{"formula": "Ag1 Mo2 Pt1", "sg": "Pmm2, orthorhombic", "xc": "PBEsol", "formation energy per atom [eV per atom]": 0.08}
{"formula": "Co4 Cu2 Ni5 Pt1", "sg": "I4/mmm, tetragonal", "xc": "PET-OMat-S (machine-learned potential)", "formation energy per atom [eV per atom]": -0.02}
{"formula": "ordered Ba₀.₅Sr₀.₅CaSn", "sg": "Pmn2₁, orthorhombic", "xc": "SevenNet-l3i5+D3(BJ) (machine-learned potential)", "remark": "without LO-TO splitting", "top zone-centre optical mode [cm^-1]": 160}
{"formula": "As1 Li2 Te4 Tl1", "sg": "I-42m, tetragonal", "xc": "MACE-MPA-0 (machine-learned potential)", "volume per atom [Å^3/atom]": 31.5}
{"formula": "wurtzite BP", "sg": "P6₃mc, hexagonal", "xc": "GFN1-xTB (tight binding)", "relative energy vs. the sphalerite-type polymorph [meV atom⁻¹]": 18.72}
{"formula": "Co3 Fe2 Ga6 Ru1", "sg": "C2/m, monoclinic", "xc": "r2SCAN", "remark": "doubtful", "mean separation ⟨d⟩ between iron and its 8 closest neighbors [Å]": 2.522, "mean separation ⟨d⟩ between ruthenium and its 8 closest neighbors [Å]": 2.517}
{"formula": "Ti3 W1 Zn2", "sg": "P4/mmm, tetragonal", "xc": "BLYP", "density of states N(E) averaged over approximately EF ± 0.2 eV [states/eV per atom]": 0.897}
{"formula": "ordered Zr₀.₅Ti₁.₅Ge", "sg": "I4mm, tetragonal", "xc": "PET-OMAD-S (machine-learned potential)", "min. optical phonon freq. at Γ (imag. as negative) [cm^-1]": 117.1}